{"compound": "bare amorphous HfO2", "system": "reaction [C4H9S]* + Ru(tmm)(CO)3 → [C4H9S]Ru(tmm)(CO)2* + CO (Ru(tmm)(CO)3 = tricarbonyl(trimethylenemethane)ruthenium) at a full inhibitor layer of butanethiol (bound by BuSH → C4H9S* + H*; 0.8 per nm²), 1.19 nm² cell", "method": "HSE06-D3(BJ)//r2SCAN+rVV10", "remark": "not checked against measurements; one patch of a glass that a learned potential made", "ΔEr for forming the adsorbed products from the non-interacting reactants [eV]": -0.59, "ΔE, separated reactants → separated products [eV]": -0.28}
{"compound": "dried amorphous SiO2, with strained, exposed Si and 1.4 free OH per nm²", "system": "reaction Ru(EtCp)2 → RuC14H17* + H* (Ru(EtCp)2 = bis(ethylcyclopentadienyl)ruthenium) at a full inhibitor layer of aniline (bound by aniline → C6H6N* + H*; 1.4 per nm²), less one molecule per cell,, 1.45 nm² cell", "method": "rev-vdW-DF2//r2SCAN+rVV10", "remark": "not checked against measurements; one patch of a glass that a learned potential made; the slab has a lower form", "ΔEr for forming the adsorbed products from the non-interacting reactants [eV]": -1.95}